Q: What does r2SCAN give for In at the Σ13 (31-40)[0001] STGB in hcp Ru (one solute atom per 0.83 nm²) (remark: this method missed its lab check)?
A: The segregation energy from a substitutional site in bulk Ru (negative if bound) (most stable site) is -1.40 eV.